Simulation summary

crystal & symmetry & system & theory & result \\
\hline
Mg2Zn2STe3 & Pm & +1.6% biaxial strain in the (001) plane, other dimensions held & PBEsol & average nearest-neighbour interatomic distance 2.574 angstrom; smallest first-neighbour distance of magnesium 2.508 angstrom; distance from Mg to its farthest first-shell neighbor 2.777 angstrom \\
Nb$_{3}$Mo$_{3}$Al$_{2}$ & Pmm2, No. 25 & [100] axis strained by +1.6%, remaining dimensions unchanged & r²SCAN & average nearest-neighbour interatomic distance 2.598 angstrom; smallest first-neighbour distance of aluminum 2.815 angstrom; distance from Al to its farthest first-shell neighbor 2.873 angstrom \\